Computed values

compound; system; functional; remark; result
the gas-phase reaction RuO4 + HOSiH2OSiH2OH → RuO3(OSiH2OSiH2OH)(OH); "second reactant: a molecular model of a pair of neighbouring silanols; surface modeled: silica"; ωB97X-D3(BJ); -; "activation entropy at 298 K and 1 bar (from separated reactants, singlet path) -182.0 J/(mol K); zero-point contribution to the activation enthalpy (from separated reactants, singlet path) -3.5 kJ/mol"
gas-phase ligand exchange MoH2Cp2 + AlH3 → MoH3Cp + AlH2Cp; -; ωB97X-D3(BJ); -; "activation entropy at 298 K and 1 bar (from separated reactants, triplet path) -132.4 J/(mol K); zero-point contribution to the activation enthalpy (from separated reactants, triplet path) 4.2 kJ/mol"
the gas-phase protolysis CoCp(CO)2 + HI → CoI(CO)2 + CpH; -; ωB97X-D3(BJ); -; "activation entropy at 298 K and 1 bar (from separated reactants, singlet path) -153.8 J/(mol K); zero-point contribution to the activation enthalpy (from separated reactants, singlet path) 1.4 kJ/mol"
PtCl(CO)2 + CH3Cl abstraction channel of the gas-phase PtCl2(CO)2 + CH3 reaction; -; ωB97X-D3(BJ); -; "activation entropy at 298 K and 1 bar (from separated reactants, doublet path) -105.0 J/(mol K); zero-point contribution to the activation enthalpy (from separated reactants, doublet path) 7.6 kJ/mol"
gas-phase reaction C6H5NH2 + cyclo[OSiH2OSiH2OSiH2OSiH2] → C6H5NHSiH2OSiH2OSiH2OSiH2OH; "second reactant: a molecular model of a siloxane ring of four Si; surface modeled: silica"; ωB97X-D3(BJ); -; "activation entropy at 298 K and 1 bar (from separated reactants, singlet path) -197.3 J/(mol K); zero-point contribution to the activation enthalpy (from separated reactants, singlet path) 4.3 kJ/mol"
Si(CH2)(CH3)3 + H2O abstraction channel of the gas-phase Si(CH3)4 + OH reaction; -; ωB97X-D3(BJ); -; "activation entropy at 298 K and 1 bar (from separated reactants, doublet path) -107.0 J/(mol K); zero-point contribution to the activation enthalpy (from separated reactants, doublet path) -5.4 kJ/mol"
gas-phase reaction Al(CH3CH(CH3)O)(CH3)2 + Si(OOH)(OSiH3)3 → Al(OOSi(OSiH3)3)(CH3CH(CH3)O)(CH3) + CH4; "second reactant: a molecular model of a hydroperoxide; surface modeled: silica"; ωB97X-D3(BJ); another of the model's groups binds in the highest saddle, which may lie too low; "activation entropy at 298 K and 1 bar (from separated reactants, singlet path) -279.1 J/(mol K); zero-point contribution to the activation enthalpy (from separated reactants, singlet path) 3.6 kJ/mol"
gas-phase reaction Si(CH3)3(N(CH3)2) + Si(CH3)(OSiH3)3 → Si(CH3)4 + Si(OSiH3)3(N(CH3)2); "second reactant: a molecular model of a methyl; surface modeled: a low-k organosilicate"; ωB97X-D3(BJ); -; "activation entropy at 298 K and 1 bar (from separated reactants, singlet path) -251.0 J/(mol K); zero-point contribution to the activation enthalpy (from separated reactants, singlet path) 14.8 kJ/mol"
the gas-phase ligand exchange MoO2Br2 + SiH2Cl2 → MoO2BrCl + SiH2BrCl; -; ωB97X-D3(BJ); -; "activation entropy at 298 K and 1 bar (from separated reactants, singlet path) -175.6 J/(mol K); zero-point contribution to the activation enthalpy (from separated reactants, singlet path) 2.7 kJ/mol"
WF5 + SiH3F abstraction channel of the gas-phase WF6 + SiH3 reaction; -; ωB97X-D3(BJ); -; "activation entropy at 298 K and 1 bar (from separated reactants, doublet path) -123.6 J/(mol K); zero-point contribution to the activation enthalpy (from separated reactants, doublet path) 3.0 kJ/mol"
the gas-phase protolysis SiH2Cl2 + HN(CH3)2 → SiHCl2N(CH3)2 + H2; -; ωB97X-D3(BJ); -; "activation entropy at 298 K and 1 bar (from separated reactants, singlet path) -169.8 J/(mol K); zero-point contribution to the activation enthalpy (from separated reactants, singlet path) -7.0 kJ/mol"
gas-phase reaction SiCl3(CH2CH2CH3) + SiH3NHSiH3 → SiCl2(N(SiH3)2)(CH2CH2CH3) + HCl; "second reactant: a molecular model of an imide bridge; surface modeled: silicon nitride"; ωB97X-D3(BJ); -; "activation entropy at 298 K and 1 bar (from separated reactants, singlet path) -212.4 J/(mol K); zero-point contribution to the activation enthalpy (from separated reactants, singlet path) 5.3 kJ/mol"